Compound & Symmetry & System & Method & Remark & Result & experiment \\
\hline
YAu₂Si₂ & I4/mmm & - & RPBE & - & density of states within about 0.2 eV of the Fermi level 0.241 states/eV per atom & - \\
simple cubic Bi & Pm-3m & - & GGA-PBE & - & density of states within about 0.2 eV of the Fermi level 0.565 states/eV per atom; mean Fermi velocity 16.46 10⁵ m/s & - \\
TaReS₂Se₂ & P3m1 & - & LDA & - & density of states within about 0.2 eV of the Fermi level 0.760 states/eV per atom & - \\
Sn₅Ge & F222 & -3% biaxial strain in the (001) plane & GGA-PBE & - & density of states within about 0.2 eV of the Fermi level 0.438 states/eV per atom & - \\
Au₃In & P-6m2 & - & r²SCAN & - & density of states within about 0.2 eV of the Fermi level 0.242 states/eV per atom & - \\
Li₂AuBi & F-43m & - & AM05 & - & density of states within about 0.2 eV of the Fermi level 0.121 states/eV per atom & - \\
tetragonal dimolybdenum nitride & - & -0.5% biaxial strain in the (001) plane & GGA-PBEsol & - & density of states within about 0.2 eV of the Fermi level 0.671 states/eV per atom; energy relative to the unstrained cell 1.095 meV/atom; mean in-plane stress, positive in tension -2.915 GPa & - \\
Ti & Fm-3m & - & LDA & - & density of states within about 0.2 eV of the Fermi level 1.570 states/eV per atom; mean Fermi velocity 3.792 10⁵ m/s; shear modulus (Hill average) 32.90 GPa; Young's modulus (Hill average) 90.74 GPa; elastic constant C11 146.3 GPa; elastic constant C12 114.6 GPa & Ti (P63/mmc): shear modulus 45 GPa (298 K, annealed); Ti (hcp): Young's modulus 116 GPa (average) \\
SnHg₂SeTe₂ & P-3m1 & - & GGA-PBEsol & - & density of states within about 0.2 eV of the Fermi level 0.265 states/eV per atom & - \\
Si2CGe & Cm & -0.5% biaxial strain in the (001) plane & LDA & - & density of states within about 0.2 eV of the Fermi level 0.387 states/eV per atom & - \\
PdNiSi & P3m1 & +1% uniaxial strain along [1-100] & r²SCAN & doubtful: it relaxed to a cell whose proportions differ from the given one's by over 8% & density of states within about 0.2 eV of the Fermi level 0.394 states/eV per atom; energy relative to the unstrained cell 0.525 meV/atom; uniaxial stress, positive in tension 1.347 GPa & - \\
hexagonal close-packed rhenium & - & at 10 GPa & GGA-PBE & - & density of states within about 0.2 eV of the Fermi level 0.844 states/eV per atom; mean Fermi velocity 5.536 10⁵ m/s & - \\
W₂CuAl₅ & P4/mmm & -1.6% biaxial strain in the (110) plane & GGA-PBE & doubtful & density of states within about 0.2 eV of the Fermi level 0.118 states/eV per atom; mean in-plane stress, positive in tension -6.716 GPa & - \\
Pt₃Se₄Te₂ & P-3m1 & - & GGA-PBE & doubtful & density of states within about 0.2 eV of the Fermi level 0.282 states/eV per atom & - \\
HfTaCSi & R3m & - & LAK & - & density of states within about 0.2 eV of the Fermi level 0.587 states/eV per atom; mean Fermi velocity 4.453 10⁵ m/s & - \\
MnCoNi2 & Pmmm & +1.5% uniaxial strain along [010], other dimensions held & GGA-PBE & - & density of states within about 0.2 eV of the Fermi level 0.895 states/eV per atom; mean Fermi velocity 2.760 10⁵ m/s; spin polarisation near the Fermi level -27.64 %; largest spin moment on one atom 3.221 μB; energy relative to the unstrained cell 2.026 meV/atom; uniaxial stress, positive in tension 3.817 GPa & - \\
rock-salt HfN & Fm-3m & - & LDA & - & density of states within about 0.2 eV of the Fermi level 0.294 states/eV per atom; mean Fermi velocity 11.20 10⁵ m/s & - \\
Ti3MoSi4 & Pm & +2% uniaxial strain along [010] & GGA-PBEsol & - & density of states within about 0.2 eV of the Fermi level 0.668 states/eV per atom & - \\
TaPbPCl & - & 2D sheet & r²SCAN & - & density of states within about 0.2 eV of the Fermi level 0.294 states/eV per atom & - \\
ordered Hf₀.₅Zr₀.₅Si₂ & F222 & - & r²SCAN & - & density of states within about 0.2 eV of the Fermi level 0.294 states/eV per atom & - \\
InCu₃O₂ & R-3m & +3.6% biaxial strain in the (0001) plane & GGA-PBEsol & - & density of states within about 0.2 eV of the Fermi level 0.053 states/eV per atom; energy relative to the unstrained cell 5.633 meV/atom; mean in-plane stress, positive in tension 1.526 GPa & - \\
SrPd2P2 & I4/mmm & - & r²SCAN & - & density of states within about 0.2 eV of the Fermi level 0.361 states/eV per atom & - \\
HfZr₂CN₂ & P-3m1 & - & GGA-PBE & - & density of states within about 0.2 eV of the Fermi level 0.287 states/eV per atom & - \\
PdNi₃Ge₄ & Pm & -2.25% uniaxial strain along [001] & LDA & - & density of states within about 0.2 eV of the Fermi level 0.281 states/eV per atom & - \\
PtNi₃GeSi₃ & Pm & +3% uniaxial strain along [001] & GGA-PBE & - & density of states within about 0.2 eV of the Fermi level 0.367 states/eV per atom; energy relative to the unstrained cell 4.708 meV/atom; uniaxial stress, positive in tension 3.479 GPa & - \\
GeOS & P4/nmm & - & LDA+U & - & density of states within about 0.2 eV of the Fermi level 0.512 states/eV per atom & - \\
Sc2CO & R-3m & +1.6% biaxial strain in the (0001) plane, other dimensions held & LDA (VWN) & - & density of states within about 0.2 eV of the Fermi level 0.070 states/eV per atom & - \\
TiCrC2 & P4/mmm & on the lattice of TiNbC2 & WC & - & density of states within about 0.2 eV of the Fermi level 0.662 states/eV per atom; mean Fermi velocity 2.449 10⁵ m/s; spin polarisation near the Fermi level 61.91 %; largest spin moment on one atom 1.667 μB & - \\
ZrCoSi₄ & Amm2 & - & GGA-PBE & - & density of states within about 0.2 eV of the Fermi level 0.543 states/eV per atom & - \\
TaWNi₆ & P-6m2 & -1.6% biaxial strain in the (0001) plane & GGA-PBEsol & - & density of states within about 0.2 eV of the Fermi level 0.508 states/eV per atom; energy relative to the unstrained cell 10.27 meV/atom; mean in-plane stress, positive in tension -9.169 GPa & - \\
HfAlN & P31m & - & GGA-PBE & - & density of states within about 0.2 eV of the Fermi level 0.346 states/eV per atom & - \\
L12 TiZn₃ & Pm-3m & - & r2SCAN+rVV10 & - & density of states within about 0.2 eV of the Fermi level 0.739 states/eV per atom; mean Fermi velocity 3.780 10⁵ m/s & - \\